Calculated properties

- zinc-blende gallium arsenide in F-43m, Ga-site Zr, charge 0, spin 1/2, about D2 symmetry, nucleus: As with 3 Ga at 2.44 to 2.45 Å and 1 Zr at 2.61 Å, 2.61 Å from the atom with the most spin, mean of 4 alike: DD-PBE0 on HSE06 geometries (remark: the isotropic part lacks core polarization) ⁷⁵As isotropic hyperfine coupling constant a$_{iso}$ -37.0 MHz, b(⁷⁵As) (anisotropic hf term, A∥ = a + 2b) -2.32 MHz